Simulation summary

Calculations on a Sr substitutional on Al (Sr_{Al}) in aluminum nitride (in its lowest form at each charge) with DD-r2SCAN (remark: not checked against measurements) yield a V_rel (q = 0) of 16.2 Å3, a slope of the defect formation energy versus biaxial strain in the (001) plane (tensile positive) for charge state 0 of -359 meV/%, a strain sensitivity of the defect formation energy under [100] uniaxial tensile stress, signed minimum over orientations (q = 0) of -135 meV/% and a strain derivative of the defect formation energy for uniaxial stress along [100] (tensile strain positive), charge state 0, maximum over defect orientations of -114 meV/%.
With PBE0-D3(BJ)//ωB97X-D3(BJ), we obtain for the electron-attachment-induced cleavage of vapor-phase MnI(CO)4 into neutral Mn(CO)4 and the atomic iodine anion (remark: not checked against measurements; a ground state's spin is unsure) a reaction threshold energy from thermochemistry at 0 K of -0.25 eV.
With r²SCAN, we obtain for O at the (11-21)[1-100] symmetric tilt grain boundary in hcp Ru (interstitial, 4.77 solute atoms per nm²) (remark: the solute changed the boundary's structure) a nearest-neighbour O–Ru spacing (minimum) of 1.98 Å, a Bader partial charge on the O solute of -0.99 e and an increase in normal expansion over the pure, solute-free grain boundary of 0.38 Å.
Calculations on wurtzite-type GaN with indium substituted on 8.33% of the cation sites (stress-free, one quasi-random Ga44In4N48 cell, single domain) with DFT-LDA (remark: not checked against measurements) yield a C11 of 350 GPa, a C12 of 136 GPa, a C13 of 101 GPa, a C33 of 388 GPa and a C44 of 91 GPa.